[HSE] TiGe2O6 (space group C2, monoclinic) (remark: doubtful: it includes the strain energy of another functional's geometry): formation energy referenced to the P3221 phases of GeO2 and TiO2 = -3.980 meV atom⁻¹